Calculated properties

HSE06 gives monoclinic VFr2SeS2 (#12) a calculated band gap of 2.08 eV.

r²SCAN+U gives orthorhombic Np2LaLiO8 (#65) a formation energy from the elements of -3.01 eV/atom.